Neutral Va_Al (site 1 of 6) in intermetallic TiNbW₂Al₁₂ (Pmmm, #47) (32-atom cell) was studied in DFT (r2SCAN), where its density of electronic states g(E) within roughly 0.4 eV on either side of the Fermi level equals 0.212 states/eV per atom.
Within r²SCAN+rVV10, I_Te (site 4 of 4) in niobium tungsten molybdenum telluride (NbWMo₂Te₈) (P-6m2, #187) (1 in 32) (remark: doubtful: the cells may differ in a second way, such as a distortion that only some of them made, so their differences needn't come from the stated change) is found to have a density of electronic states g(E) within roughly 0.4 eV on either side of the Fermi level of 0.311 states/eV per atom.